DFT results

According to r2SCAN+rVV10, La$_{3}$YSb$_{2}$ (Immm) has a lanthanum 5d density of states at the Fermi energy per eV per lanthanum atom of 1.09, a lanthanum 4f density of states at the Fermi energy per eV per lanthanum atom of 0.092, an yttrium 4d density of states at the Fermi energy per eV per yttrium atom of 1.00, an antimony 5s density of states at the Fermi energy per eV per antimony atom of 0.011 and an antimony 5p density of states at the Fermi energy per eV per antimony atom of 0.080. According to DFT (r2SCAN), Sr$_{2}$Pt$_{4}$CuAs$_{3}$ (P-4m2) has a strontium 4d density of states at the Fermi energy per eV per strontium atom of 0.30, a platinum 5d density of states at the Fermi energy per eV per platinum atom of 0.40, a copper 3d density of states at the Fermi energy per eV per copper atom of 0.13, an arsenic 4s density of states at the Fermi energy per eV per arsenic atom of 0.047 and an arsenic 4p density of states at the Fermi energy per eV per arsenic atom of 0.41. At the DFT (r2SCAN) level, YbAg$_{3}$P$_{2}$S$_{8}$ (C2/c) shows a silver 4d density of states at the Fermi energy per eV per silver atom of 0.32, an ytterbium 5d density of states at the Fermi energy per eV per ytterbium atom of 0.062, an ytterbium 4f density of states at the Fermi energy per eV per ytterbium atom of 3.60, a phosphorus 3p density of states at the Fermi energy per eV per phosphorus atom of 0.017 and a sulfur 3p density of states at the Fermi energy per eV per sulfur atom of 0.41. According to DFT (r2SCAN), Na$_{3}$Pd$_{3}$In$_{2}$ (P-62m) has a palladium 4d density of states at the Fermi energy per eV per palladium atom of 0.20, an indium 5s density of states at the Fermi energy per eV per indium atom of 0.055 and an indium 5p density of states at the Fermi energy per eV per indium atom of 0.75. At the DFT (r2SCAN) level, Ca$_{5}$Ag$_{3}$ (I4/mcm) shows a calcium 3d density of states at the Fermi energy per eV per calcium atom of 0.56 and a silver 4d density of states at the Fermi energy per eV per silver atom of 0.029. At the DFT (r2SCAN) level, SrZn$_{2}$SnGe (I4mm) shows a strontium 4d density of states at the Fermi energy per eV per strontium atom of 0.17, a zinc 3d density of states at the Fermi energy per eV per zinc atom of 0.008, a tin 5s density of states at the Fermi energy per eV per tin atom of 0.028, a tin 5p density of states at the Fermi energy per eV per tin atom of 0.25, a germanium 4s density of states at the Fermi energy per eV per germanium atom of 0.039 and a germanium 4p density of states at the Fermi energy per eV per germanium atom of 0.20. According to DFT (r2SCAN), Cu$_{6}$Se$_{2}$S (C2/m) has a copper 3d density of states at the Fermi energy per eV per copper atom of 0.047, a selenium 4p density of states at the Fermi energy per eV per selenium atom of 0.18 and a sulfur 3p density of states at the Fermi energy per eV per sulfur atom of 0.028. According to DFT (r2SCAN), Cr$_{5}$MnIr$_{6}$ (Immm) has a chromium 3d density of states at the Fermi energy per eV per chromium atom of 1.12, a manganese 3d density of states at the Fermi energy per eV per manganese atom of 0.60 and an iridium 5d density of states at the Fermi energy per eV per iridium atom of 0.82. At the DFT (r2SCAN) level, Y$_{5}$Pd$_{2}$Sn (I4/mcm) shows an yttrium 4d density of states at the Fermi energy per eV per yttrium atom of 1.09, a palladium 4d density of states at the Fermi energy per eV per palladium atom of 0.14, a tin 5s density of states at the Fermi energy per eV per tin atom of 0.018 and a tin 5p density of states at the Fermi energy per eV per tin atom of 0.25. At the DFT (r2SCAN) level, Cu$_{3}$Cr$_{9}$Se$_{16}$ (R3m) shows a copper 3d density of states at the Fermi energy per eV per copper atom of 0.28, a chromium 3d density of states at the Fermi energy per eV per chromium atom of 0.23 and a selenium 4p density of states at the Fermi energy per eV per selenium atom of 0.27. At the DFT (r2SCAN) level, La$_{3}$CuAu (Cmcm) shows a lanthanum 5d density of states at the Fermi energy per eV per lanthanum atom of 0.99, a lanthanum 4f density of states at the Fermi energy per eV per lanthanum atom of 0.11, a copper 3d density of states at the Fermi energy per eV per copper atom of 0.10 and a gold 5d density of states at the Fermi energy per eV per gold atom of 0.10. At the DFT (r2SCAN) level, LaScMgZn (P4mm) shows a lanthanum 5d density of states at the Fermi energy per eV per lanthanum atom of 1.22, a lanthanum 4f density of states at the Fermi energy per eV per lanthanum atom of 0.13, a scandium 3d density of states at the Fermi energy per eV per scandium atom of 1.25 and a zinc 3d density of states at the Fermi energy per eV per zinc atom of 0.019. According to DFT (r2SCAN), V$_{7}$Ru (Im-3m) has a vanadium 3d density of states at the Fermi energy per eV per vanadium atom of 1.20 and a ruthenium 4d density of states at the Fermi energy per eV per ruthenium atom of 0.37. At the DFT (r2SCAN) level, Fe$_{6}$Pd$_{12}$Au (R-3) shows an iron 3d density of states at the Fermi energy per eV per iron atom of 0.92, a palladium 4d density of states at the Fermi energy per eV per palladium atom of 0.29 and a gold 5d density of states at the Fermi energy per eV per gold atom of 0.17. According to DFT (r2SCAN), Ca$_{2}$Cu$_{4}$ZnGe$_{3}$ (P-4m2) has a calcium 3d density of states at the Fermi energy per eV per calcium atom of 0.44, a copper 3d density of states at the Fermi energy per eV per copper atom of 0.13, a zinc 3d density of states at the Fermi energy per eV per zinc atom of 0.009, a germanium 4s density of states at the Fermi energy per eV per germanium atom of 0.032 and a germanium 4p density of states at the Fermi energy per eV per germanium atom of 0.51. According to DFT (r2SCAN), V$_{12}$RhSn$_{3}$ (Pmmm) has a vanadium 3d density of states at the Fermi energy per eV per vanadium atom of 1.03, a rhodium 4d density of states at the Fermi energy per eV per rhodium atom of 0.36, a tin 5s density of states at the Fermi energy per eV per tin atom of 0.014 and a tin 5p density of states at the Fermi energy per eV per tin atom of 0.14.